Computed values

AM05 run on layered LiTiO₂ in R-3m finished: average volume per atom = 9.0 A^3/atom
PET-OMat-S (machine-learned potential) run on NiTiF₆ in Fm-3m finished: lowest optical-branch frequency at the BZ center (negative for an imaginary mode) = -37.03 cm-1
PBEsol run on W₃Al₅ in Pmmm finished: average volume per atom = 15.0 A^3/atom
MS2 run on LiZnF₃ in Pnma finished: theoretical lowest direct band-gap energy E_dir = 4.228 eV
PBEsol run on Sr₂CaHf₃O₉ in P4/mmm, at 4.5 GPa finished: a-axis lattice constant = 4.052 angstrom, c-axis length = 12.15 angstrom, theoretical density = 7.445 g/cm3, mean NN distance = 2.189 angstrom, mean distance between the hafnium site and the 6 closest atoms = 2.026 angstrom
AM05 run on Ni₂VSb in Fm-3m finished: heat of formation = -0.10 eV atom⁻¹
PBEsol run on ordered Hg₀.₂₅Cd₀.₇₅S in Pm, at 4.5 GPa finished: direction-averaged hole mass mh (harmonic mean) = 0.240 m0
HSE06@PBE run on zirconium nitride bromide (ZrNBr), 2D sheet, both in-plane lattice constants changed by +2% finished: theoretical lowest direct band-gap energy E_dir = 2.931 eV
rev-vdW-DF2 run on AuAlTeSe in P4/nmm, -1.5% isotropic strain within the (001) plane finished: average volume per atom = 23.2 A^3/atom
PBEsol run on NiPdSi₂ in Pmc2₁ (remark: doubtful: it includes the strain energy of another functional's geometry) finished: heat of formation = -0.58 eV atom⁻¹
r²SCAN run on CoNiSn₂ in Pmm2 (remark: doubtful: it includes the strain energy of another functional's geometry) finished: heat of formation = 0.15 eV atom⁻¹
GFN1-xTB (tight binding) run on 21R-carborundum in R3m, -0.8% isotropic strain within the (0001) plane finished: theoretical Eg = 2.15 eV; vs observed: unstrained SiC (21R, R3m): band gap 2.86 eV (exciton energy gap, at 4.2 or 6 K)